[DD-RSH-CAM with spin-orbit coupling] ZnIn2Te4 (I-4): computed bandgap difference (lowest direct − fundamental, DD-RSH-CAM) = 0.00 eV
[r²SCAN+rVV10] CaCrSb (P4/nmm): magnetization M = 0.00 μ_B/atom
[PBE] TaOF₃ (Cmcm): formation enthalpy = -3.17 eV per atom
[r²SCAN+U+rVV10] BaCrO3 (Cc): magnetization M = 0.00 μ_B/atom
[HSE06] RbOsCl₆ (R-3): formation enthalpy = -0.96 eV per atom
[r²SCAN+rVV10] Ba₂MgF₆ (Fm-3m): V/N = 14.5 Å^3/atom
[r²SCAN+D4] ZnC₂O₄Cl₂ (P-1): magnetization M = 0.00 μ_B/atom
[r2SCAN] Na₂NiVF₇ (Imma): avg. E_bind of Na in the lattice = 4.07 eV per atom, volume expansion on Na insertion, relative to the empty host = 11.6 %, mean deinsertion voltage from the starting composition to the Na-free host = 4.07 V, energy of the fully Na-extracted structure relative to competing phases = 43 meV atom⁻¹, E_hull after complete Na extraction = 43 meV atom⁻¹